Simulation summary

| compound | symmetry | case | method | calculated band gap [eV] |
|---|---|---|---|---|
| Bi$_2$SrBa$_2$ | P-3m1 | - | LMBJ | 0.66 |
| Mg4RhPd2Au | R-3m | - | HSE06 | 0.00 |
| AlInPSb (010) surface | Cc | 4.2 Å thin film | TASK | 2.45 |
| W$_3$V$_3$N$_4$ (110) surface | P4mm | 6.1 Å thin film | r²SCAN | 0.00 |